DFT results

cubic LuNi4Sn (F-43m), r²SCAN geometry; r2SCAN + Boltzmann transport with a constant relaxation time (remark: this method missed its lab check on Hall coefficients for a constant mean free path); weak-field ordinary Hall coefficient at 295 K: 1.57 ×10⁻¹⁰ m³/C
H3PO4-mediated Si–O bond hydrolysis in Si(OH)3–OSiF3 (SiO2 cluster model) in water, 1 M etchant, 3 more waters treated explicitly, associative channel; PBE0-D3(BJ)/SMD//B3LYP-D4 (remark: this method missed its lab check; the change with temperature is unreliable); log10 of the Eyring rate constant per bond (s⁻¹) at 80 °C and 1 M etchant: -0.4; log10 of the Eyring rate constant per bond (s⁻¹) at 160 °C and 1 M etchant: -0.1
gas-phase reaction RuCp2 + Si(NH2)4 → Ru(NH2)Cp + Si(NH2)3(cyclo[CHCHCHCHCH]), second reactant: a molecular model of an amino group; surface modeled: silicon nitride; PBE0-D3(BJ)//ωB97X-D3(BJ) (remark: not checked against measurements; another of the model's groups binds in the highest saddle, which may lie too low); enthalpy of the singlet transition state for step 1 of 2 relative to the separated reactants at 298 K: 228.3 kJ mol⁻¹
monoclinic HfO2, C(O)–Ba(Hf) center, charge +2, at a 3-fold site of O, C1 symmetry, local vibrational mode: the 2nd highest of 3, mainly a stretch of O-C; r2SCAN meta-GGA (remark: its lab check passed, but had no case like this; the structure may be metastable in r2SCAN); harmonic vibrational wavenumber: 1173 1/cm; harmonic vibrational wavenumber after ¹²C → ¹³C isotopic substitution of the defect's C: 1142 1/cm; harmonic vibrational frequency with ¹⁸O substituted for ¹⁶O at an O site 1.33 Å from the defect C atom: 1155 1/cm